Task: estimate the PBE+U result for cubic VSrO3 (Pm-3m, #221) (at 12 gigapascals) (remark: doubtful).
Answer: net magnetic moment μ 0.20 μB/atom

Q: What does DFT (r2SCAN) give for FeCdAgF6 (P321, #150)?
A: The net magnetic moment μ is 0.56 μB/atom.

Task: estimate the DFT (LDA) result for FeLiF3 (Cmc21, #36) (biaxial ε∥ = +1.2%, (001) plane).
Answer: net magnetic moment μ 0.00 μB/atom

Q: What does SCAN give for 1T-MnLi2O2 (uniaxially strained by +1% along [0001])?
A: The net magnetic moment μ is 1.00 μB/atom.

Q: What does DFT (PBE) give for Co3Ni2Ag (P-3m1)?
A: The net magnetic moment μ is 1.07 μB/atom.

Task: estimate the DFT (LDA) result for RuZrSr2O6 (I4/m, #87).
Answer: net magnetic moment μ 0.19 μB/atom

Q: What does DFT (PBE) give for Ni2Co2RuFe (Pm, #6)?
A: The net magnetic moment μ is 1.14 μB/atom.

Q: What does DFT (LDA) give for an isolated sheet of CoCl2?
A: The net magnetic moment μ is 1.00 μB/atom.

Q: What does DFT (PBE) give for CuAgIrPt (P3m1, #156) (remark: doubtful)?
A: The net magnetic moment μ is 0.11 μB/atom.

Task: estimate the DFT (r2SCAN) result for Ni (Fm-3m).
Answer: net magnetic moment μ 0.72 μB/atom
Experiment gives it a saturation moment per atom of 0.606 μB (at absolute zero).

Task: estimate the SCAN result for NiPd (P-6m2, #187) (biaxial ε∥ = +0.75%, (10-10) plane) (remark: doubtful: the cells may be in different spin or electronic states, so their differences needn't come from the stated change).
Answer: net magnetic moment μ 0.62 μB/atom

Q: What does DFT (LDA) give for L12 FePd3?
A: The net magnetic moment μ is 1.04 μB/atom.
In the lab, FePd3 (Pm-3m) shows a saturation moment per atom of 1 μB (Cu3Au type, approximate value).

Q: What does DFT (LDA) give for Ga2MnSe4 (I-42m, #121) (biaxial ε∥ = -0.8%, (001) plane)?
A: The net magnetic moment μ is 0.00 μB/atom.

Task: estimate the DFT (PBEsol) result for SbVSe2Te2 (P2/m, #10) (biaxial ε∥ = +2%, (100) plane).
Answer: net magnetic moment μ 0.00 μB/atom

Task: estimate the DFT (PBEsol) result for PtVSSe3 (P3m1, #156) (shear strain of +3% between the [1-100] and [0001] directions).
Answer: net magnetic moment μ 0.21 μB/atom

Q: What does PBE+D3(BJ) give for CuSn3O4 (P4mm, #99)?
A: The net magnetic moment μ is 0.10 μB/atom.

Task: estimate the DFT (PBE) result for FeSi (F-43m).
Answer: net magnetic moment μ 0.50 μB/atom
In the lab, FeSi (phase not stated) shows a saturation moment per atom of 0.1 μB (5 K, disordered alloy, per Fe atom, magnetisation measurements).

Task: estimate the TPSS result for Ni3Co3Mn2 (P-4m2, #115) (uniaxially strained by +2% along [001]).
Answer: net magnetic moment μ 1.42 μB/atom

Q: What does DFT (PBEsol) give for bracewellite (HCrO2)?
A: The net magnetic moment μ is 0.75 μB/atom.

Q: What does SCAN give for AlFeCo2 (Fm-3m, #225)?
A: The net magnetic moment μ is 1.25 μB/atom.
Experimentally, AlFeCo2 (Fm-3m) has a saturation moment per atom of 1.38 μB (at 4.2 or 5 K).

Task: estimate the AM05 result for Ruddlesden–Popper NiK2F4.
Answer: net magnetic moment μ 0.28 μB/atom

Task: estimate the rSCAN result for CuP2VSe6 (C2).
Answer: net magnetic moment μ 0.20 μB/atom

Task: estimate the PW91 result for Fe2PtNi (Pmmm).
Answer: net magnetic moment μ 1.60 μB/atom

Q: What does AM05 give for Ni4MgSrO8 (I-4m2, #119) (spin-polarized, FM)?
A: The net magnetic moment μ is 0.28 μB/atom.

Q: What does DFT (r2SCAN) give for GaMn3Li2O8 (R-3m, #166) (shear strain of +0.75% between the [11-20] and [0001] directions)?
A: The net magnetic moment μ is 0.57 μB/atom.

Task: estimate the DFT (r2SCAN) result for face-centered cubic Co.
Answer: net magnetic moment μ 1.80 μB/atom
Experiment gives it a saturation moment per atom of 1.7 μB (fcc, approximate value).

Q: What does DFT (PBE) give for GaFe3N (Pm-3m, #221)?
A: The net magnetic moment μ is 1.12 μB/atom.

Q: What does DFT (PBEsol) give for AgNi2Mn3P3 (Amm2, #38) (biaxial ε∥ = -0.8%, (001) plane)?
A: The net magnetic moment μ is 0.69 μB/atom.

Task: estimate the DFT (PBEsol) result for Co3NiLi2O8 (R3m, #160) (at 6 gigapascals).
Answer: net magnetic moment μ 0.07 μB/atom

Task: estimate the DFT (r2SCAN) result for Al2TiScO6 (I-42m, #121) (at 5 gigapascals).
Answer: net magnetic moment μ 0.10 μB/atom

Task: estimate the revPBE result for Cr4TaCN4 (P3m1, #156) (using the TaNb4CN4 cell parameters).
Answer: net magnetic moment μ 0.68 μB/atom

Task: estimate the DFT (r2SCAN) result for Ta2CoSr3O9 (C2, #5).
Answer: net magnetic moment μ 0.20 μB/atom